Simulation summary

According to LC-ωPBE-D3(BJ)/SMD//B3LYP-D4, low-k OSG Si-C scission by 2 HF (aqueous, cluster model Si(OH)2F-CH3) (second alternative pathway (not the lowest found), associative, +3 explicit H2O, 1 M etchant preassociated) (remark: this method missed its lab check) has a largest free energy barrier at 25 °C measured from the reactants or any preceding minimum of 158.1 kJ/mol.

At the PBEsol level, a 5-atom Pt cluster on monolayer MoSe2 (lowest form found, unreacted with the surface) (remark: the same calculation in r2SCAN+rVV10 missed its lab check; the program warned about an electronic state) shows an energy released per atom on forming the adsorbed cluster from free gas-phase atoms (positive if exothermic) of 4.25 eV.

At the r²SCAN level, an O atom (bonded to 2 Ga and 1 Zn; 3.21 Å from the defect) at interstitial H (charge -1; as H on metal; nearest metals Zn at 1.6 Å, Zn at 1.8 Å, Ga at 2.9 Å, Zn at 3.2 Å and Zn at 3.3 Å) in a-Ga-Zn-O (cation ratio Ga:Zn = 1:1) (remark: not checked against measurements; a learned potential made the glass; usually not the lowest form at this charge; without the cell's charged background, about 0.2 eV higher per unit of positive charge; with the core hole its sign may differ) shows an initial-state O 1s core-level binding energy shift relative to the O average in the defect-free film of 0.04 eV and an initial-state contribution to the O 1s binding energy shift, referenced to the same atom with no defect present of 0.02 eV.

According to r2SCAN ΔSCF, a Se(As)-Si(As) pair in zinc-blende GaAs (charge 0, atom: Se with 4 Ga at 2.54 to 2.60 Å, part of the defect) (remark: such values missed their lab check, which had only other elements; one k-point can split like atoms by about 0.3 eV) has a Se 3d binding energy minus that of selenium substituting for arsenic in charge state +1 of -0.28 eV, an initial-state term of ΔEB(Se 3d) (reference: Se on the As site, defect charge +1) of -0.28 eV and a final-state contribution to the Se 3d core-level shift relative to Se on the As site in charge state +1 of 0.00 eV.

According to PBEsol, the band of the Hf-N stretch of NH2 bonded to Hf (mixed with the motion of the slab's own bonds; one mode per cell) at the reacting site after the step O-HfCl3* + NH3 → O-HfCl2(NH2)* + HCl (earlier: HfCl4 binds at O-H and loses Cl as HCl) on (101)-oriented alpha-cristobalite SiO2 with 4.9 Q3 Si-OH surface sites per nm² (computational cell 1.6 nm² in area) (remark: not checked against measurements; another conformer than in r2SCAN+rVV10; the product may have lower forms; less sure, as it couples to atoms that were held) has an absolute IR intensity A per cell (E-field perpendicular to the surface) of 4.1 km/mol.

At the HSE06 level, hydrogen interstitial defect in a-In-Sn-O, In/Sn = 1/1 (remark: a learned potential made the glass; not checked against measurements; the RPA puts such levels lower in energy; some of its traps are shallow in r2SCAN, and may ionise in a larger cell) shows a standard deviation of the ε(+1/-1) transition level across defect sites of 0.24 eV and a spread (1σ) of the +1/-1 defect transition level over sites, once any downhill hop has occurred in each charge state of 0.24 eV.

At the rev-vdW-DF2//r2SCAN+rVV10 level, the etch reaction MnCl2(s) + 2 CH3COOH(g) → Mn(CH3COO)2(g) + 2 HCl(g) of periodic bulk crystal of MnCl2 in R-3m (remark: only r2SCAN+rVV10 has a lab check's verdict) shows a net reaction energy per atom removed of 2.27 eV.

According to r²SCAN, the (111) surface of ZrN in Fm-3m (15.9 Å slab, relaxed in the 1×1 cell, cut between atomic planes 1.32 Å apart, with N outermost on one side and Zr on the other, on the side cut with N outermost, for the Zr atom 0.76 Å below the outermost atom) (remark: r2SCAN probably overstates the clean faces' magnetism) has an atomic displacement along the outward surface normal from the bulk-truncated position of 0.24 Å, an in-plane displacement from the bulk position of 0.00 Å, a Bader charge of 2.27 e, a shortest zirconium-nitrogen distance of 2.021 Å and an atomic magnetic moment of 0.00 μB.

According to PBEsol, an F interstitial at the coincidence-lattice interface between tetragonal-phase MoSi2(110) and Ru(0001) (A = 1.24 nm² per solute, coincidence lattice of 7:19 surface meshes, azimuthal rotation 4.2°, Ru strained by 1.6% and 1.3%) (remark: not checked against measurements; an idealized interface, with no sites tried inside the Ru) has a segregation energy for the energetically preferred site, interstitial solute in bulk MoSi2 as reference (negative = stable segregation) of -2.25 eV.

At the r2SCAN+rVV10 level, the reaction Si-O + H2S → Si-SH + H-O of one molecule with one Si-O bond in Si28B6P4O75 glass (a borophosphosilicate with Si, B and P in the atomic proportions 14:3:2) (one site selected for low TS energy, d(Si–O) = 1.66 Å, ∠Si–O–P = 123°, attacked Si with 4 O neighbors, leaving O with 1 P and 1 Si) (remark: barely checked against measurements; the glass is a bond-switching model; other bonds change too; probably about 0.2 eV too low, to judge by coupled cluster on molecules) shows an ETS − E(lowest state of the molecule beside the bond) of 1.20 eV.

At the PBEsol level, hydrogen diffusing along a symmetric Σ3 (112)[1-10] tilt grain boundary in BCC molybdenum (remark: the same calculation in r2SCAN missed its lab check) shows a hydrogen interstitial migration energy in the [1-10] direction of 0.48 eV and a hydrogen interstitial migration energy in the [11-1] direction of 0.54 eV.

According to rev-vdW-DF2, an ordered monolayer of the alkyne C8H6 (R-C≡CH → RCC* + ½ H2, R = phenyl) on bare Ag(111) (3.47 molecules per nm², 1 per cell) (remark: this kind of calculation missed its lab check; such changes were mostly too negative) has a work-function modification Δϕ due to the coating of -1.19 eV.

At the r2SCAN-D4//ωB97X-D3(BJ) level, the gas-phase dissociative ionization e⁻ + AlMe2(NMe2) → AlMe2 + NMe2⁺ (rearranged) + 2 e⁻ (remark: not checked against measurements) shows a thermochemical reaction threshold ΔE(0 K) of 9.77 eV.

According to PBEsol on r2SCAN geometries, vacancy-assisted Na migration in W2C in No. 162 (W sublattice, paired with V_W, rich limits at the elemental references or the onset of spontaneous vacancy formation, other compounds not considered) (remark: the same calculation in r2SCAN missed its lab check; diffusion in real samples may be far faster) has an Ea for diffusion, equilibrium cv, W-rich of 5.14 eV and an Ea for diffusion, equilibrium cv, C-rich of 5.04 eV.

At the r²SCAN level, an O atom (of a hydroxyl; neighbours Ga at 1.88 Å (which has 5 O), Ga at 1.88 Å (4 O); H at 0.971 Å; 0.97 Å from the defect) at interstitial H (charge +1; as a hydroxyl; nearest metals Ga at 2.4 Å, Ga at 2.5 Å, Ga at 2.7 Å, Ga at 2.7 Å and In at 3.5 Å) in amorphous In-Ga oxide (In:Ga = 1:5) (remark: such values missed their lab check; a learned potential made the glass; includes a lasting rearrangement of the glass) shows a ¹⁷O quadrupolar coupling constant C_Q of 7.26 MHz and an EFG asymmetry parameter η of 0.73.

According to r²SCAN, an O atom (bonded to 4 In; 3.05 Å from the defect) at interstitial H (charge +1; as a hydroxyl; nearest metals In at 2.7 Å, In at 2.7 Å, In at 2.7 Å, In at 3.2 Å and In at 3.2 Å) in amorphous In-Ga-Zn oxide (In:Ga:Zn = 10:1:1) (remark: not checked against measurements; a learned potential made the glass; the structure isn't a minimum in HSE06; without the cell's charged background, about 0.2 eV higher per unit of positive charge; with the core hole its sign may differ) has an initial-state O 1s core-level binding energy shift relative to the O average in the defect-free film of 0.20 eV and an initial-state contribution to the O 1s binding energy shift, referenced to the same atom with no defect present of 0.25 eV.

According to HSE06 ΔSCF on r2SCAN geometries, the metal atom (of those within 4 Å) whose 1s level changes most at an O vacancy (charge +2) in a-In-Zn-O (cation ratio In:Zn = 2:1) (remark: not checked against measurements; a learned potential made the glass; some sites aren't minima in HSE06; some sites include a lasting rearrangement of the glass) has a 1σ width of the In 3d core-level shift (CLS) distribution for the 24 sites where that species is In of 0.23 eV.

According to ωB97X-D3(BJ), the reactant complex of the gas-phase reaction Hf(CH3O)(MeCp)2(CH3) + HOSiH2OSiH2OH → Hf(OSiH2OSiH2OH)(MeCp)2(CH3) + CH3OH (singlet; path: proton relay through the neighboring OH; second reactant: a molecular model of a pair of neighbouring silanols; surface modeled: silica) has an entropy relative to the separated reactants at 298 K and 1 bar of -215.6 J/(mol K) and a net charge of the first reactant fragment from Hirshfeld population analysis of 0.18 e.

According to binary-encounter-Bethe (BEB) theory on G0W0 levels//ωB97X-D3(BJ), gaseous AsMe2(SiMe3) (name: dimethyl(trimethylsilyl)arsine) (remark: this method missed its lab check) has a peak electron-impact TICS of 24.6 Å².

At the r2SCAN+rVV10 level, a single Co adatom on Co(0001) with Ga in a quarter of its top layer (remark: not checked against measurements; the added element's arrangement is assumed) shows an activation energy for adatom hopping along the easiest direction of 0.506 eV.

At the PBEsol level, boundary diffusion of F along the Σ13 (431)[-111] symmetric tilt GB in body-centered cubic W (remark: the same calculation in r2SCAN missed its lab check) shows a solute segregation energy from the preferred site in bulk tungsten (negative for binding) of -2.79 eV.

At the RPBE//rev-vdW-DF2 level, atomic P adsorbed on Mo/Si-terminated tetragonal MoSi2(110) (remark: the same calculation in rev-vdW-DF2 missed its lab check) shows a formation energy w.r.t. PH3(g) + H2(g) of -1.38 eV.

At the r2SCAN on HSE06 geometries level, a Si(Ga)-V(Ga) pair in zinc-blende GaP in No. 216 (charge +1, spin 3/2, about Cs symmetry, nucleus: Ga with 4 P at 2.34 to 2.39 Å, 5.98 Å from the atom with the most spin, mean of 2 alike) (remark: the ground state is unsure; the isotropic part lacks core polarization; in a test radical the isotropic part was over 25% off the all-electron value) shows a ⁶⁹Ga isotropic hyperfine coupling of -16.0 MHz and an axial hyperfine coupling constant b of ⁶⁹Ga (with A∥ = a + 2b) of 1.06 MHz.

According to ωB97M-V/SMD//B3LYP-D4 with 12 explicit outer waters, [Ge(C6H5O3)(OH)3(H2O)] (solvent: water) (octahedral, singlet, ligand bound by 1 carbonyl O and 1 phenolic O; ligand, in any protonation state: maltolate) has an intrinsic atomic orbital charge summed over the explicit outer waters of -0.16 e.